Simulation summary

crystal, space group, method, bulk modulus [GPa]
LiZrSe2, P-3m1, r²SCAN+rVV10, 59
Cd₂MnTe₃ (cadmium manganese telluride), P3m1, r²SCAN+rVV10, 42
Li₇Nb₈O₂₄ (lithium niobium oxide), P1, DFT-r2SCAN, 109
Zn₃BeSe₄ (zinc beryllium selenide), P4̄3m, r²SCAN+rVV10, 71